According to HISS, nitrogen substituting for oxygen near the interface of amorphous Al2O3 on amorphous InGaZnO4 (0.6 Å into the amorphous InGaZnO4 from interface 2) (remark: one site in one model; shallow levels aren't counted; includes a wider rearrangement of the stack; a more oxidized form may be more stable; its depth differs with its charge) has an equilibrium trap charge state with EF at Ev of a-InGaZnO4 of 5 e and a stable charge q with the Fermi energy at the amorphous InGaZnO4 conduction-band edge of -1 e.